1. C$_{10}$H$_{20}$Cl$_{2}$CuN$_{4}$O$_{10}$ [P-1]: r2SCAN+rVV10 hole effective mass at 23° from [110] 10 m_0, hole effective mass at 19° from [1−11] 20 m_0